Simulation summary

Q: What does DD-r2SCAN give for F on O's site next to La on Hf's site in HfSiO4 in I41/amd (in its lowest form at each charge) (remark: the supercell may bias an open shell's anisotropy; not checked against measurements)?
A: The lowest eigenvalue of the elastic dipole tensor in charge state +1, with the Fermi level at the VBM (positive for lattice expansion) is 24.1 eV, the intermediate principal component of the defect elastic dipole in charge state +1, Fermi energy at the valence-band maximum, positive for a defect that expands the host is 28.6 eV and the largest elastic dipole eigenvalue at charge +1, Fermi energy at the valence-band maximum (positive if the lattice expands) is 35.4 eV.